With r2SCAN, we obtain for Cd₃S₂Se in R3m, rhombohedral a calculated band gap of 1.23 eV.
Calculations on Mg₃Ga₂O₆ in R3m, rhombohedral with r2SCAN (remark: doubtful) yield a reciprocal of the direction-averaged inverse hole effective mass of 2.624 m0.
With PBEsol, we obtain for Mn₃GaVSe₈ in R3m, rhombohedral (remark: doubtful) a formation energy of -0.54 eV atom⁻¹.
Calculations on SbS in P3̄m1, trigonal with r2SCAN+D3(BJ) yield an a-axis lattice constant of 3.953 angstrom, a lattice constant c of 22.71 angstrom, a D_calc of 4.987 g/cm3, an avg. NN distance rNN of 2.734 angstrom, a shortest S–X distance (X in the first shell) of 2.667 angstrom and a maximum first-shell S–neighbour separation r_max of 2.898 angstrom.
With MS-PBEl, we obtain for Pt₄Ni₃Ga in I4/mmm, tetragonal an average DOS within approximately ±0.2 eV of the Fermi level of 0.732 states/eV per atom, a spin polarization ratio near the Fermi energy of -49.38 % and a maximum local spin moment of 0.936 μ_B.
With r2SCAN, we obtain for KScS2 in P63/mmc an electron effective mass m* of 0.74 m0.
With LDA, we obtain for In₄Bi in P3̄m1, trigonal an average DOS within approximately ±0.2 eV of the Fermi level of 0.408 states/eV per atom.
With AM05, we obtain for ordered In₀.₅Al₀.₅P₀.₅Sb₀.₅ in P3m1, trigonal a formation energy of -0.11 eV atom⁻¹.